{"formula": "As₂Se₃", "sg": "C2/m, #12", "case": "carbon-on-arsenic substitution (3-fold site), 1-in-12 replacement", "xc": "OFR2", "remark": "doubtful: it includes the strain energy of another functional's geometry", "substitution energy [eV]": 3.1}
{"formula": "Mg9InSn2", "sg": "P4/mmm", "case": "Zn substituting for In, 1 in 4", "xc": "PET-OMat-S (machine-learned potential)", "substitution energy [eV]": 0.2}